DFT results

Task: estimate the r2SCAN result for CuFeCrSe₄ (#91) (remark: metallic, and in good metals electrons carry most of the heat).
Answer: bulk modulus divided by modulus of rigidity 2.43, longitudinal acoustic velocity 4.43 km/s, transverse speed of sound 2.28 km/s, mean sound speed 2.56 km/s, Debye temp. 283 K and κL,min 0.69 W/(m K)